r2SCAN ΔSCF on r2SCAN+rVV10 geometries run on clean (111) surface of rhodium, C atom (in C4H9S; bonded to 3 H and C) of reacted BuSH (split into C4H9S (on Rh) and H (on Rh)), coverage 1.01 per nm² (remark: not checked against measurements; other products may be lower) finished: core-level C 1s binding-energy shift (relative to C bonded to 3 H and C in gaseous BuSH, after adding the adsorbate-free surface's work function) = -1.04 eV, initial-state part of the C 1s shift (relative to C bonded to 3 H and C in gaseous BuSH, after adding the adsorbate-free surface's work function) = 0.76 eV, final-state (screening) part of the C 1s shift (relative to C bonded to 3 H and C in gaseous BuSH, after adding the adsorbate-free surface's work function) = -1.80 eV
DFT (r2SCAN) run on IGZO (InGaZnO4) in P2/m, monoclinic, gallium–vacancy defect pair (Ga_Zn–V_Zn), Ga and Zn ordered in rows, charge -1, atom: O with 3 Ga at 1.85 to 2.03 Å, 2.0 Å from the defect finished: ground-state q_Bader(O) = -1.27 e, O Bader charge variation ΔQ with respect to the perfect lattice = 0.03 e
rev-vdW-DF2//r2SCAN+rVV10 run on β-phase Si3N4(0001) covered by 6.0 OH and 6.0 NH per nm², reaction O-[C3H9Si]* + Hf(NMe2)4 → O-Hf(NMe2)3* + [C3H9Si]NMe2 (Hf(NMe2)4 = tetrakis(dimethylamido)hafnium) at a full inhibitor layer of (dimethylamino)trimethylsilane (bound by SiMe3(NMe2) + H* → SiC3H9* + C2H7N; 2.0 per nm²), less one molecule per cell,, 1.50 nm² cell (remark: not checked against measurements; the separated products may be too high; the slab has a lower form) finished: E(separated products) − E(separated reactants) = -0.57 eV
rev-vdW-DF2 run on PH3 adsorbed on bare Ni(111), coverage 1.20 per nm², intact (remark: at best metastable, as a reacted form is lower in r2SCAN+rVV10) finished: length of the shortest adsorbate-to-surface P-Ni bond = 2.13 Å
r2SCAN+rVV10 run on amorphous SiO2 with 4.1 OH per nm², inhibitor layer of benzotriazole (bound by benzotriazole + OH* → C6H4N3* + H2O), 1.45 nm² cell (remark: this method missed its lab check on layers' densities and losses; one patch of a glass that a learned potential made; the full layer is unfavourable at 200 °C and 100 Pa; the slab has a lower form) finished: saturation coverage θ_sat (filled until no sites remain or further molecules gain over 0.6 eV less than the first) = 2.1 molecules per nm²
ωB97X-D3(BJ) run on gaseous SnMe3(OSiMe3)⁺, doublet, cation of: trimethyl(trimethylsiloxo)tin finished: energy of zero-point vibrations = 6.055 eV
ωB97M-V//ωB97X-D3(BJ) run on gas-phase dissociation AlMeI → AlI + CH3 (remark: not checked against measurements) finished: D_0 = 1.40 eV
scalar-relativistic PBE0 run on isolated neutral F–Ta diatomic system, lowest electronic state found, relative to the separate atoms (remark: not checked against measurements) finished: E_int at R = 0.5 Å = 950.8 eV, E_int at R = 0.6 Å = 515.6 eV, E_int at R = 0.7 Å = 285.7 eV